compound  space group  case  functional  net spin moment [Bohr magnetons per atom]
VSnO₄ (110) surface  I4₁md  film 4.6 angstroms in thickness  DFT (LDA)  0.00
FeCo₄Ni₈  C2/m  -  DFT (LDA)  1.08